Compound; Symmetry; Theory; Reflectivity at 450 nm [%]; Reflectivity at 550 nm [%]; Reflectivity at 633 nm [%]; Reflectivity at 650 nm [%]
HfTiNi2Cu2Al2; P-4m2, No. 115; r2SCAN; 44; 43; 40; 41